DFT results

formula & space group & case & theory & remark & result \\
\hline
Sc$_3$MgRu$_2$ & P4/mmm & at the r2SCAN equilibrium geometry & r²SCAN & - & areal ballistic conductance for transport normal to the (001) plane 0.564 ×10¹⁵ S/m²; areal ballistic conductance for transport normal to the (100) plane 0.525 ×10¹⁵ S/m²; areal ballistic conductance for transport normal to the (110) plane 0.596 ×10¹⁵ S/m²; areal ballistic conductance for transport normal to the (101) plane 0.574 ×10¹⁵ S/m²; areal ballistic conductance for transport normal to the (111) plane 0.611 ×10¹⁵ S/m² \\
transition state of the gas-phase reaction Si(CH3)3(N(CH3)2) + Si(OH)(OSiH3)3 → Si(CH3)3(OSi(OSiH3)3) + HN(CH3)2 & - & singlet path; second reactant: a molecular model of a lone silanol; surface modeled: silica & ωB97X-D3(BJ) & - & H-N distance (forming bond) 1.04 angstrom; Mayer bond order between the bond-forming H and N atoms 0.84 \\
D513 Ni2Al3(11-20) with one adsorbed O atom per cell & - & slab supercell with a 135 Å² surface area per side & LAK + Boltzmann transport & the same calculation in r2SCAN missed its lab check on pure metals & 1 - p (0 for a specular surface) 0.382; thickness-normalized surface resistivity contribution, Δρ·t per surface, thick film, current-direction average 12.06 μΩ cm nm; thickness-normalized surface resistivity contribution, Δρ·t per surface, thick film, [0001] current direction 14.96 μΩ cm nm; thickness-normalized surface resistivity contribution, Δρ·t per surface, thick film, [1$\bar{1}$00] current direction 9.16 μΩ cm nm; diffuse scattering cross-section per defect, σ$_{diff}$ 42.2 Å²; rise in ρd above the clean-surface value, normalised to one defect per nm² 13.34 μΩ cm nm \\
gaseous Ni(CO)3(NH3) & - & name: amminetricarbonylnickel & PBE0-D3(BJ)//ωB97X-D3(BJ) & not checked against measurements; the double hybrid and the other functionals disagree & vertical IP 7.47 eV; adiabatic IE 6.95 eV \\